First-principles data

Calculations on the reaction O-AlMe2* + iPrOH → O-AlMe(OiPr)* + CH4 (co-reactant's ligand exchange; following O-H* + AlMe3 → O-AlMe2* + CH4; the grafted Al is bonded to one O and one OH of the surface) on α-cristobalite SiO2(101) with 4.9 single silanols per nm² (1.63 nm² cell) with r2SCAN+rVV10 (remark: this method missed its lab check on barriers) yield a reaction barrier with respect to the adsorbed initial state of 0.84 eV, an E(TS) − E(separated reactants) of -0.30 eV and a reverse barrier from the adsorbed products of 1.12 eV.